{"formula": "amorphous SiO2 with 4.1 OH/nm²", "case": "reaction O-H* + RuO4 → O-RuO3(OH)* at a full inhibitor layer of 1,3-dimethylimidazol-2-ylidene (bound by IMe + H* → C5H9N2*; 0.7 per nm²), 10 Pa gas pressure, 1.45 nm² cell", "xc": "transition-state theory on rev-vdW-DF2//r2SCAN+rVV10", "remark": "not checked against measurements; one patch of a glass that a learned potential made; the product can fall back, so it assumes a further step that takes 1 s; the slab has a lower form; with estimated vibrations", "log10 of the net turnover frequency in s⁻¹ at 150 °C, neglecting competing reactions": -20.0, "log10 of the net turnover frequency in s⁻¹ at 250 °C, neglecting competing reactions": -18.5, "log10 of the net turnover frequency in s⁻¹ at 350 °C, neglecting competing reactions": -17.5}
{"formula": "(110)-oriented silicon terminated with one hydrogen per topmost surface atom", "case": "reaction Si-H* + aniline → Si-NHPh* + H2, 10 Pa gas pressure, 1.25 nm² cell", "xc": "transition-state theory on optB88-vdW//r2SCAN+rVV10", "remark": "r2SCAN+rVV10 missed its lab check on sticking probabilities; with estimated vibrations", "log10 of the net turnover frequency in s⁻¹ at 150 °C, neglecting competing reactions": -19.3, "log10 of the net turnover frequency in s⁻¹ at 250 °C, neglecting competing reactions": -15.8, "log10 of the net turnover frequency in s⁻¹ at 350 °C, neglecting competing reactions": -13.4, "log10 of the net turnover frequency in s⁻¹ at 450 °C, neglecting competing reactions": -11.6}
{"formula": "pristine TiN(100)", "case": "reaction Mo(NtBu)2(NMe2)2 → Mo(NtBu)2(NMe2)* + NMe2* (Mo(NtBu)2(NMe2)2 = bis(tert-butylimido)bis(dimethylamido)molybdenum) at a full inhibitor layer of pyridine (bound by pyridine → C5H4N* + ½ H2; 4.5 per nm²), 10 Pa gas pressure, 1.78 nm² cell", "xc": "transition-state theory on optB88-vdW//r2SCAN+rVV10", "remark": "not checked against measurements; a structure isn't fully relaxed; from a constrained structure, not a true saddle; the final products' energy is unknown; with estimated vibrations", "log10 of the net turnover frequency in s⁻¹ at 150 °C, neglecting competing reactions": -45.8, "log10 of the net turnover frequency in s⁻¹ at 250 °C, neglecting competing reactions": -38.5, "log10 of the net turnover frequency in s⁻¹ at 350 °C, neglecting competing reactions": -33.5}
{"formula": "amorphous Si3N4 with 4.3 NH2 and 4.3 NH per nm²", "case": "reaction Mo(CO)6 → MoC6O6(NH2)* (in which the surface's Si-N bond parts, with what it took from the surface in brackets) at a full inhibitor layer of benzenethiol (bound by PhSH + NH2* → C6H5S* + NH3; 3.4 per nm²), less one molecule per cell,, 1.16 nm² cell, gas at 10 Pa", "xc": "transition-state theory on r2SCAN+rVV10", "remark": "not checked against measurements; its edge-sharing tetrahedra may be unusually reactive; one patch of a glass that a learned potential made; the product can fall back, so it assumes a further step that takes 1 s; the slab has a lower form; with estimated vibrations", "log10 of the net turnover frequency in s⁻¹ at 150 °C, neglecting competing reactions": -14.0, "log10 of the net turnover frequency in s⁻¹ at 250 °C, neglecting competing reactions": -11.4, "log10 of the net turnover frequency in s⁻¹ at 350 °C, neglecting competing reactions": -10.6}
{"formula": "bare Ru(0001) surface", "case": "reaction Ru(dmpd)2 → C14H21Ru* + H* (by C-H scission; Ru(dmpd)2 = bis(2,4-dimethylpentadienyl)ruthenium) at a full inhibitor layer of butanethiol (bound by BuSH → C4H9S* + ½ H2; 5.7 per nm²), less one molecule per cell,, 10 Pa gas pressure, 1.57 nm² cell", "xc": "transition-state theory on r2SCAN+rVV10", "remark": "not checked against measurements; a product has no bond to the surface, and might desorb; an unconfirmed saddle; with estimated vibrations", "log10 of the net turnover frequency in s⁻¹ at 150 °C, neglecting competing reactions": -30.0, "log10 of the net turnover frequency in s⁻¹ at 250 °C, neglecting competing reactions": -24.8, "log10 of the net turnover frequency in s⁻¹ at 350 °C, neglecting competing reactions": -21.2}
{"formula": "model native oxide of Cu: Cu2O(100), bridging OH coverage 5.6 per nm²", "case": "reaction Ru(tmm)(CO)3 → Ru(tmm)(CO)2* + CO (Ru(tmm)(CO)3 = tricarbonyl(trimethylenemethane)ruthenium) at a full inhibitor layer of acetylacetone (enol) (bound by Hacac + OH* → C5H7O2* + H2O; 2.8 per nm²), less one molecule per cell,, 10 Pa gas pressure, 1.43 nm² cell", "xc": "transition-state theory on optB88-vdW//r2SCAN+rVV10", "remark": "not checked against measurements; from a constrained structure, not a true saddle; with estimated vibrations", "log10 of the net turnover frequency in s⁻¹ at 150 °C, neglecting competing reactions": -13.1, "log10 of the net turnover frequency in s⁻¹ at 250 °C, neglecting competing reactions": -10.9, "log10 of the net turnover frequency in s⁻¹ at 350 °C, neglecting competing reactions": -9.3}
{"formula": "amorphous HfO2 with 6.7 OH/nm²", "case": "reaction OH* + PhSH → SPh* + H2O (PhSH = benzenethiol), 10 Pa gas pressure, 1.19 nm² cell", "xc": "transition-state theory on r2SCAN+rVV10", "remark": "this method missed its lab check on sticking probabilities; an approximate top, which may be no true saddle; one patch of a glass that a learned potential made; the product can fall back, so it assumes a further step that takes 1 s; with estimated vibrations", "log10 of the net turnover frequency in s⁻¹ at 150 °C, neglecting competing reactions": -3.4, "log10 of the net turnover frequency in s⁻¹ at 250 °C, neglecting competing reactions": -5.2, "log10 of the net turnover frequency in s⁻¹ at 350 °C, neglecting competing reactions": -4.2, "log10 of the net turnover frequency in s⁻¹ at 450 °C, neglecting competing reactions": -3.3}
{"formula": "bare W(110)", "case": "reaction Hf(NMe2)4 → Hf(NMe2)3* + NMe2* (Hf(NMe2)4 = tetrakis(dimethylamido)hafnium) at a full inhibitor layer of butylphosphonic acid (bound by BuPO3H2 → PC4H10O3* + ½ H2; 5.4 per nm²), 1.48 nm² cell, gas at 10 Pa", "xc": "transition-state theory on optB88-vdW//r2SCAN+rVV10", "remark": "not checked against measurements; a structure isn't fully relaxed; a surface atom is drawn up, over an unknown barrier; from a constrained structure, not a true saddle; its electronic state is in doubt; the final products' energy is unknown; the inhibitors move aside, over an unknown barrier; with estimated vibrations", "log10 of the net turnover frequency in s⁻¹ at 150 °C, neglecting competing reactions": -132.8, "log10 of the net turnover frequency in s⁻¹ at 250 °C, neglecting competing reactions": -108.8, "log10 of the net turnover frequency in s⁻¹ at 350 °C, neglecting competing reactions": -92.4}
{"formula": "OH-terminated a-MoO3 (4.1 OH/nm²) as a model for molybdenum native oxide", "case": "reaction MoCl5 → MoCl4* + Cl*, 10 Pa gas pressure, 1.46 nm² cell", "xc": "transition-state theory on HSE06-D3(BJ)//r2SCAN+rVV10", "remark": "r2SCAN+rVV10 missed its lab check on sticking probabilities; an upper limit; from a constrained structure, not a true saddle; its electronic state is in doubt; one patch of a glass that a learned potential made; the product can fall back, so it assumes a further step that takes 1 s; with estimated vibrations", "log10 of the net turnover frequency in s⁻¹ at 150 °C, neglecting competing reactions": 0.0, "log10 of the net turnover frequency in s⁻¹ at 250 °C, neglecting competing reactions": -2.6, "log10 of the net turnover frequency in s⁻¹ at 350 °C, neglecting competing reactions": -4.4, "log10 of the net turnover frequency in s⁻¹ at 450 °C, neglecting competing reactions": -5.7}
{"formula": "amorphous Al2O3 with 7.2 OH/nm²", "case": "reaction Ru(cymene)(chd) → Ru(cymene)* + chd (Ru(cymene)(chd) = (1,3-cyclohexadiene)(p-cymene)ruthenium), 10 Pa gas pressure, 1.11 nm² cell", "xc": "transition-state theory on HSE06-D3(BJ)//r2SCAN+rVV10", "remark": "r2SCAN+rVV10 missed its lab check on sticking probabilities; a lower path may exist; crowded by its periodic images; includes a surface proton's move; one patch of a glass that a learned potential made; other bonds change too; the adsorbed product is no minimum; the products lie above the transition state; the saddle may be that of another motion; the slab has a lower form; with estimated vibrations", "log10 of the net turnover frequency in s⁻¹ at 150 °C, neglecting competing reactions": -28.5, "log10 of the net turnover frequency in s⁻¹ at 250 °C, neglecting competing reactions": -22.2, "log10 of the net turnover frequency in s⁻¹ at 350 °C, neglecting competing reactions": -18.6, "log10 of the net turnover frequency in s⁻¹ at 450 °C, neglecting competing reactions": -16.1}
{"formula": "amorphous InGaZnO4 with 6.9 OH/nm²", "case": "reaction O-H* + HfCl4 → O-HfCl3* + HCl at a full inhibitor layer of (dimethylamino)trimethylsilane (bound by SiMe3(NMe2) + H* → SiC3H9* + C2H7N; 3.4 per nm²), 10 Pa gas pressure, 1.16 nm² cell", "xc": "transition-state theory on optB88-vdW//r2SCAN+rVV10", "remark": "not checked against measurements; a product has no bond to the surface, and might desorb; a surface atom is drawn up, over an unknown barrier; from a constrained structure, not a true saddle; one patch of a glass that a learned potential made; the slab has a lower form; the true top may be higher; with estimated vibrations", "log10 of the net turnover frequency in s⁻¹ at 150 °C, neglecting competing reactions": -16.3, "log10 of the net turnover frequency in s⁻¹ at 250 °C, neglecting competing reactions": -13.6, "log10 of the net turnover frequency in s⁻¹ at 350 °C, neglecting competing reactions": -11.7}
{"formula": "bare Mo(110) surface", "case": "reaction C5HF6O2* + H2 → Hhfac + H* at a full inhibitor layer of hexafluoroacetylacetone (enol) (bound by Hhfac → C5HO2F6* + ½ H2; 2.6 per nm²), 10 Pa gas pressure, 1.54 nm² cell", "xc": "transition-state theory on rev-vdW-DF2//r2SCAN+rVV10", "remark": "r2SCAN+rVV10 missed its lab check on layers' densities and losses; the loss may only thin the layer", "log10 of the net turnover frequency in s⁻¹ at 150 °C, neglecting competing reactions": -24.8, "log10 of the net turnover frequency in s⁻¹ at 250 °C, neglecting competing reactions": -16.2, "log10 of the net turnover frequency in s⁻¹ at 350 °C, neglecting competing reactions": -11.5, "log10 of the net turnover frequency in s⁻¹ at 450 °C, neglecting competing reactions": -8.5}